Task: estimate the r2SCAN result for Zr<sub>5</sub>Co<sub>2</sub> (C2/c, No. 15).
Answer: ΔE<sub>f</sub> -0.13 eV atom⁻¹